First-principles data

| compound | space group | system | theory | remark | result |
|---|---|---|---|---|---|
| H₂SO₄-mediated Si–O bond scission in the SiO₂ model cluster SiF₃-OSi(OH)₃ in water | - | associative mechanism, 3 additional explicit waters, preformed etchant complex at 1 mol/L | PBE0-D3(BJ)/SMD//B3LYP-D4 | this method missed its lab check; the change with temperature is unreliable | log10 of the Eyring rate per bond in s⁻¹ (80 °C, 1 mol/L of preassociated etchant) 1.5; log10 of the Eyring rate per bond in s⁻¹ (160 °C, 1 mol/L of preassociated etchant) 1.5 |
| reaction Ru(cyclo[C(C(CH3)2)CHCHC(CH3)CHCH])(chd)* → Ru(chd)* + cyclo[C(C(CH3)2)CHCHC(CH3)CHCH]* on Ru(10-11) | - | chd: 1,3-cyclohexadiene | rev-vdW-DF2 | this method puts whole depositions too far uphill | reaction energy (each species adsorbed separately) -0.91 eV |
| cubic InP | F4̄3m | P_{In}, ground-state structure at each charge state q | HSE06 hybrid DFT | - | change in formation energy at a hydrostatic volume change of -1.5% (charge 0) -82 meV; change in formation energy at a hydrostatic volume change of +1.5% (charge 0) 72 meV; change in formation energy at -2% biaxial strain in the (001) plane in the most favourable orientation (charge 0) -112 meV; change in formation energy at +2% biaxial strain in the (001) plane in the most favourable orientation (charge 0) 80 meV; change in formation energy at -1% strain under uniaxial stress along [110] in the most favourable orientation (charge 0) -57 meV; change in formation energy at +1% strain under uniaxial stress along [110] in the most favourable orientation (charge 0) -11 meV |
| niobium adatom on the silicon-terminated (101̄1) face of C40-phase NbSi₂ | - | surface atoms repositioned to the most stable arrangement identified in the cell of the ideal termination | PBEsol + transition-state theory with r2SCAN vibrations | the same calculation in r2SCAN missed its lab check on pure metals' adatoms; its lowest form is Nb on Si's site plus Si adatom; a lower path may exist; this form of the face wouldn't be stable in equilibrium | log10 of the defect's own diffusion coefficient in cm²/s at 300 °C (along [010]) -15.9; log10 of the surface mass-transport diffusivity δD in cm³/s at 100 °C (along [010], stoichiometric crystal) -44.9; log10 of the surface mass-transport diffusivity δD in cm³/s at 300 °C (along [010], stoichiometric crystal) -33.2; log10 of the surface mass-transport diffusivity δD in cm³/s at 400 °C (along [010], stoichiometric crystal) -29.9 |